* Rb4CuCo2O7 (P-1): r2SCAN+U absolute value of eQV_zz/h at the cobalt nucleus 73.7 MHz, max. NQR freq. (Co) 15.7 MHz
* triclinic AuVNb (P-1): r2SCAN absolute value of eQV_zz/h at the vanadium nucleus 2.17 MHz, max. NQR freq. (V) 0.458 MHz